Calculated properties

Compound	Symmetry	Functional	Result
ZrMnP2S	Cmmm	r2SCAN+rVV10	density 4.92 g/cm³; energy above competing phases 205 meV/atom; cohesive energy 4.86 eV/atom; states at Fermi level 0.28 per eV per atom
trigonal NaGaSn₇	P3₁, No. 144	r2SCAN+rVV10	density 5.23 g/cm³; energy above competing phases 30 meV/atom; cohesive energy 3.22 eV/atom
orthorhombic CNCl	Pmmn, No. 59	DFT-r2SCAN	energy of formation 0.34 eV per atom
orthorhombic ZrRuP₂	Immm, No. 71	r2SCAN+rVV10	volume 15.6 Å³ per atom
tetragonal SrAu₃Al₄	P4/mmm, No. 123	DFT-r2SCAN	energy of formation -0.62 eV per atom
tetragonal ThMn₂Ga₂	I4/mmm, No. 139	DFT-r2SCAN	energy of formation -0.47 eV per atom
tetragonal VCu₃P₂	P4/nmm, No. 129	r2SCAN+rVV10	density 6.19 g/cm³; energy above competing phases 155 meV/atom; cohesive energy 4.29 eV/atom; states at Fermi level 0.50 per eV per atom
orthorhombic CaLa₃Mg₅	Immm, No. 71	DFT-r2SCAN	density 3.49 g/cm³; energy above competing phases 31 meV/atom; cohesive energy 2.59 eV/atom; states at Fermi level 0.82 per eV per atom
(11-21) hexagonal GaSnSb surface	P6₃/mmc, No. 194	r2SCAN+rVV10	surface energy 0.69 J/m²
hexagonal Co₆CuP₄	P-6m2, No. 187	PBEsol+DMFT at 600 K with a fixed double counting, paramagnetic	paramagnet's gap by DMFT 0.0 eV; mass enhancement by DMFT 1.40; electronic heat capacity coefficient γ by DMFT, per formula unit 17.4 mJ/(mol K²); largest instantaneous local moment along one axis by DMFT 1.36 μB; paramagnet's largest lasting local moment along one axis by DMFT 0.20 μB
CuGa2Si2N5	Pna21	DFT-r2SCAN	energy of formation -0.79 eV per atom
triclinic Cu₃VO₆	P-1, No. 2	r2SCAN+rVV10	largest atomic moment 0.84 μB; magnetisation 0.00 T
scheelite ZrGeO₄	-	DFT-HSE06	calculated band gap 5.83 eV
monoclinic Ca₃NbO₅	P2₁/c, No. 14	DFT-HSE06	energy of formation -2.92 eV per atom
rhombohedral MnHf(BO₃)₂	R-3, No. 148	r2SCAN+U	volume 10.3 Å³ per atom
Sc3RhB2	Pbcm	DFT-r2SCAN	net moment 0.00 μB per atom